Calculated properties

hexagonal Y₅Ge₃ [P6₃/mcm], Ge-site Pt (Pt_Ge), 1 in 12 | DFT-r2SCAN | substitution energy: 0.14 eV
magnesium metasilicate ilmenite, Si-site Ti (Ti_Si), 1 in 14 | DFT-r2SCAN | substitution energy: -0.84 eV
4H-zinc(II) sulfide, Zn-site Cr (Cr_Zn) (site 1 of 2), 1 in 16 | DFT-HSE06 (remark: doubtful: it includes the strain energy of another functional's geometry) | substitution energy: 0.69 eV
tetragonal Al₄Fe₃ [I4/mmm], Fe-site Os (Os_Fe) (9-fold site), 1 in 15 | DFT-PBEsol | substitution energy: 0.09 eV